Calculated properties

BiTeO$_{4}$ in P1, triclinic, Se dopant on a Te site (Se$_{Te}$) (3-fold site), on 1 of 8 sublattice sites
functional: PBEsol
ΔE$_{sub}$: 1.01 eV

sodium tantalum nitride NaTaN$_{2}$ in I$\bar{4}$2d, tetragonal
functional: revPBE0
calculated largest energy gap near the Fermi level: 4.563 eV
calculated E$_{LUMO}$ − E$_{HOMO}$: 4.563 eV

CoTeI in C2/m, sheet, 3 layers
functional: HSEsol
calculated band-gap energy: 1.16 eV

V2Al3, (100) film, about 9 Å thick ({310} on the underlying cubic axes)
functional: r2SCAN
electron work function: 3.94 eV

hafnium vanadium carbide Hf$_{4}$VC$_{5}$ in I4/mmm, tetragonal, (110) slab, 9.1 Å thick
functional: HSE06
electronic DOS in a window of about ±0.2 eV centered on the Fermi energy: 0.171 states/eV per atom

Ta$_{3}$WMo intermetallic in C2/m, monoclinic, (110) slab, 8.6 Å thick
functional: PBEsol
electronic DOS in a window of about ±0.2 eV centered on the Fermi energy: 0.848 states/eV per atom

lanthanum germanide La$_{4}$Ge$_{3}$ in I$\bar{4}$3d, cubic
functional: rSCAN
remark: doubtful
electronic DOS in a window of about ±0.4 eV centered on the Fermi energy: 0.410 states/eV per atom

zirconium bismuth arsenide Zr$_{2}$BiAs in P6$_{3}$/mmc, hexagonal, Cd dopant on a Bi site (Cd$_{Bi}$), on 1 of 8 sublattice sites
functional: PET-MAD-S 1.6 (machine-learned potential)
ΔE$_{sub}$: 1.45 eV

ordered In$_{0.25}$Ga$_{0.75}$P$_{0.5}$Sb$_{0.5}$ in C2, monoclinic
functional: PET-OMAD-S (machine-learned potential)
ΔE$_{f}$: -0.20 eV atom⁻¹

Ti$_{4}$NiAl$_{7}$ intermetallic in Immm, orthorhombic, neutral Al vacancy defect (Vac$_{Al}$) (next to 6 Al, 2 Ni and 4 Ti), 36-atom host supercell
functional: r2SCAN
electronic DOS in a window of about ±0.4 eV centered on the Fermi energy: 0.598 states/eV per atom

MoReS$_{2}$Se$_{2}$ in Pm, monoclinic, two-dimensional crystal, number of layers: 1
functional: r2SCAN+D3(BJ)
electron work function: 4.46 eV

GeSi$_{5}$(001) slab in P2$_{1}$/m, monoclinic, film thickness: 9.5 Å, termination: H
functional: HISS
ionization potential (IP): 5.34 eV

wolframite NiWO$_{4}$(010) slab, 11.2 Å thick
functional: MACE-MPA-0 (machine-learned potential)
remark: not the ground state
surface energy: 1.10 J m⁻²

Ti3Ru in P4/mmm, (110) surface, 8.6 Å film
functional: HSE06
electronic DOS in a window of about ±0.2 eV centered on the Fermi energy: 0.468 states/eV per atom

ordered TaWS$_{0.5}$Se$_{3.5}$ in Pm, monoclinic, neutral Se vacancy defect (Vac$_{Se}$) (site 7 of 7), 24-atom host supercell
functional: HSE06
electronic DOS in a window of about ±0.4 eV centered on the Fermi energy: 0.302 states/eV per atom

silver indium hafnium sulfide AgInHfS$_{3}$ in Cmcm, orthorhombic, (110) slab, 10.5 Å thick
functional: r2SCAN
calculated band-gap energy: 1.13 eV